r2SCAN meta-GGA run on P42/nmc tetragonal ZrO2, Co on 6.25% of cation sites, compensating O vacancies on 3.12% of O sites, relaxed lattice parameters and positions (zero stress), one Zr30Co2O62 SQS, no configurational averaging (remark: the same calculation in r2SCAN+rVV10 missed its lab check) finished: energy relative to the polar Pca21 phase = -10.9 meV per formula unit
PBEsol on rescaled r2SCAN geometries run on TiAl3 (I4/mmm), one O atom captured by the Ti monovacancy, O coordinated by 3 Al and 1 Ti, vacancy formation energy included, O referenced to O2 gas and removed Ti to elemental Ti (remark: not checked against measurements) finished: solution energy (without zero-point energy) = -0.65 eV, solution energy (with zero-point energy from r2SCAN) = -0.62 eV
RPA@PBEsol//r2SCAN+rVV10 run on H2O adsorption on OH- and H-covered Si(100)-2×1, one OH and one H per dimer, all OH on the same side of the row, molecular adsorption, coverage 0.85 nm⁻² (remark: not checked against measurements) finished: adsorption energy (negative if bound) = -0.53 eV
HSE06 hybrid DFT run on HfSiO4 (I4_1/amd), As replacing O (remark: the host's gap may be too narrow; not checked against measurements) finished: transition level above valence band (+3/+1) = 2.79 eV, transition level below conduction band (+3/+1) = 4.42 eV, transition level above valence band (+1/0) = 3.41 eV, transition level below conduction band (+1/0) = 3.81 eV, transition level above valence band (0/-1) = 4.30 eV, transition level below conduction band (0/-1) = 2.91 eV
ωB97X-D3(BJ) run on gaseous Sn(OH)(Me-amd)⁻, doublet, rearranged, anion of: (N,N'-dimethylacetamidinato)(hydroxo)tin finished: Sn-O distance = 2.068 Å, shortest Sn-N distance = 2.192 Å
r2SCAN meta-GGA run on monoclinic HfO2 (P21/c), C on O's site next to Si on Hf's site, charge +2, at a 3-fold site of O, C1 symmetry, atom: the defect's C, with 2 O, 1 Si and 1 Hf as neighbours finished: on-site force constant (stiffest axis, with all other atoms held) = 36.1 eV/Å², on-site force constant (middle axis, with all other atoms held) = 22.5 eV/Å², on-site force constant (softest axis, with all other atoms held) = 15.9 eV/Å²
harmonic transition-state theory on optB88-vdW//rev-vdW-DF2 run on the reaction SiH3SiH2* → SiH3* + SiH2* on Mo(111) (remark: the same calculation in rev-vdW-DF2 missed its lab check on barriers) finished: log10 of the forward rate constant in s⁻¹ (200 °C) = 10.8, log10 of the forward rate constant in s⁻¹ (300 °C) = 11.1, log10 of the forward rate constant in s⁻¹ (400 °C) = 11.3, log10 of the backward rate constant in s⁻¹ (300 °C, per site at unit coverages) = -3.6
a collision-limit estimate on ωB97M(2)//PBE0-D3(BJ) with Lindemann falloff run on gas-phase reaction IrI3 → IrI2 + I (remark: not checked against measurements; a ground state's spin is unsure; spin-orbit coupling is treated only roughly) finished: log10 of an upper bound on the rate constant in s⁻¹ (300 °C, in 100 Pa of N2) = -3.8
r2SCAN+rVV10 run on OH adsorbed on fluorinated bixbyite Y2O3(111), with 3.1 bridging F per nm², coverage 0.52 per nm², intact (remark: the gap nearly closes, so it's sensitive to the cell and method; a bond of the surface opens) finished: net Bader charge on the adsorbate = -0.80 e, vacuum level shift on adsorption = -0.04 eV, magnitude of the adsorbate's Hirshfeld spin moment = 0.00 μB
r2SCAN meta-GGA run on MoSi2 (I4/mmm), free-standing 0.68 nm thick (110) film, 3 atomic layers finished: density of states at the Fermi level = 0.442 states/(eV atom)
ωB97X-D3(BJ) run on homogeneous gas reaction in which AlF3 and Zn(C2H5)2 swap ligands to yield Al(C2H5)F2 and Zn(C2H5)F finished: transition-state entropy at 298 K and 1 bar (relative to the separated reactants, singlet path) = -169.7 J/(mol K), zero-point contribution to the transition-state enthalpy (relative to the separated reactants, singlet path) = 3.2 kJ/mol
r2SCAN meta-GGA run on a-InGaZnO (In:Ga:Zn = 1:3:6), O atom (bonded to 3 Ga and 1 Zn; to 3 Ga without the defect; 3.91 Å from the defect) at an O vacancy (charge +2; the missing O was bonded to 1 Ga and 3 Zn; nearest metals Ga at 2.1 Å, Zn at 2.4 Å, Zn at 2.4 Å, Zn at 2.6 Å and Zn at 2.9 Å) (remark: not checked against measurements; a learned potential made the glass; includes a lasting rearrangement of the glass; without the cell's charged background, about 0.2 eV higher per unit of positive charge; with the core hole its sign may differ) finished: initial-state O 1s binding-energy shift (relative to its element's mean in the defect-free film) = 1.14 eV, initial-state O 1s binding-energy shift (relative to the same atom without the defect) = 0.51 eV
rev-vdW-DF2 run on Al(hfac) adsorbed on Rh(111), hfac: hexafluoroacetylacetonate (remark: this method missed its lab check) finished: formation energy (against Al(s), H2O(g), CH4(g), HF(g) and H2(g)) = 5.99 eV
HSE06 hybrid DFT run on O vacancy near the amorphous Al2O3/amorphous In3GaZn2O8 interface, d = 1.4 Å from interface 2 into a-In3GaZn2O8, first shell 1 Ga / 2 In / 1 Zn (remark: one site in one model; this method missed its lab check) finished: isotropic In-115 hyperfine coupling of the atom with the most spin (charge state +1) = 5701.8 MHz
r2SCAN meta-GGA run on Zr substituting for Ni at the Σ5 (210)[001] symmetric tilt grain boundary in CsCl-type NiAl, substituting for Ni 2.7 Å from the boundary plane, one solute atom per 0.73 nm² (remark: not checked against measurements; a lower, rearranged form isn't counted) finished: segregation energy from a substitutional site in bulk NiAl (negative if bound) = -1.36 eV
r2SCAN meta-GGA run on vacant O site near the junction of SiO2 with the (001) surface of Si, 0.0 Å into the Si from interface 1, total charge 0, reaction: Si-Si + H2 → Si-H + H-Si (remark: one path at one site in one model; the reactants have a lower arrangement; not checked against measurements) finished: energy of the initial state relative to the neutral site alone and H2 in the gas = 0.91 eV
PBEsol ΔSCF on r2SCAN+rVV10 geometries run on Ru(0001), with a quarter layer of O in hcp hollows (2×2), Cl atom (bonded to In, and to Ru of the surface; one of 2 alike) of intact adsorbed InCl3, coverage 0.99 per nm² (remark: its lab check passed, but had no case like this; partly dissociated, with a bond stretched by over 18%; at best metastable, as a reacted form is lower) finished: core-level Cl 2p3/2 binding energy (from the Fermi level, calibrated to one measured line) = 197.62 eV
ωB97M-V//ωB97X-D3(BJ) run on gaseous Ni(HCOO)Cp (remark: the singlet is spin-contaminated, so the true gap may be twice this) finished: energy of the singlet relative to the triplet = 29.6 kJ/mol
r2SCAN meta-GGA run on β-Ga2O3 (C2/m) with Hf on 1.67% of the Ga sites (6.3×10²⁰ cm⁻³), periodic array of neutral dopants, site beside 6 O, at the undoped r2SCAN lattice, no spin-orbit coupling (remark: not checked against measurements) finished: band velocity relative to the undoped band's (corrected for the array's band folding, at the Fermi surface) = 0.99, spectral weight kept by the unfolded band (at the Fermi surface) = 99 %, share of the band on Hf (at the Fermi surface) = 0.4 %, share of the band on the replaced atom before doping (at the Fermi surface) = 0.9 %
HSE06+D3(BJ)//r2SCAN+rVV10 run on 2-atom Sn cluster on the bare MgO(100) surface, most stable structure located, not reacted with the substrate (remark: the same calculation in r2SCAN+rVV10 missed its lab check; the program warned about an electronic state) finished: binding energy per atom against isolated adatoms (positive if bound) = 0.87 eV, energy to detach one atom as an isolated adatom = 1.74 eV
r2SCAN+rVV10 run on P2O5-SiO2 glass with an atomic ratio Si:P of 8:1 (model composition Si32P4O74), reaction P=O + NH3 → P(NH2)-OH of one molecule with one P=O bond, at one 1.45 Å bond picked for a low transition state and for a low product, with the attacked P bonded to 4 O, and the double bond's O to 1 P (remark: this method missed its lab check on reaction energies; the glass is a bond-switching model) finished: free energy of reaction (each gas at 1 bar, 25 °C) = 0.56 eV, free energy of reaction (each gas at 1 bar, 400 °C) = 1.19 eV, free energy of reaction (each gas at 1 bar, 900 °C) = 1.99 eV
r2SCAN+rVV10 run on Q³ α-cristobalite SiO2(101) surface (4.9 SiOH nm⁻²), band of the Si-O stretch of OH bonded to Si (mixed with the motion of the slab's own bonds; 2 modes per cell) at the reacting site after the step O-MoCl4* + H2O → O-MoCl3(OH)* + HCl (earlier: MoCl5 binds at O-H and loses Cl as HCl), 1.6 nm² surface cell (remark: not checked against measurements; the product may have lower forms) finished: infrared intensity (per cell, field normal to the surface) = 42 km/mol
DD-PBE0 run on N_O in amorphous In-Zn oxide (In:Zn = 5:1), O site, pre-defect bonds to In of 2.04/2.11/2.15 Å, E_F = E_C, vs. ½N2 and ½O2 (remark: a learned potential made the glass; not checked against measurements, and a related check on crystals missed; a single hole may be bound too weakly; one site in one model) finished: formation energy (charge 0) = 4.54 eV
scalar-relativistic Hartree-Fock run on an isolated pair of neutral Rh and Ta atoms, lowest electronic state found, head-on collision, by centre-of-mass energy (remark: not checked against measurements; lacks spin-orbit coupling, which matters here) finished: distance of closest approach (at 3 eV) = 1.830 Å, distance of closest approach (at 10 eV) = 1.604 Å, distance of closest approach (at 30 eV) = 1.399 Å, distance of closest approach (at 100 eV) = 1.161 Å